[Stillinger-Weber (force field)] trigonal CdZn5S4Se2 in P3m1, No. 156, under uniaxial strain of -0.8% in the [1-100] direction: energy relative to the unstrained cell = 0.393 meV/atom, uniaxial stress, positive in tension = -0.707 GPa
[MACE-MPA-0 (machine-learned potential)] NbTi3O8 in Pmm2, +1.5% biaxial strain in the (100) plane: energy relative to the unstrained cell = 3.907 meV/atom, mean in-plane stress, positive in tension = 2.279 GPa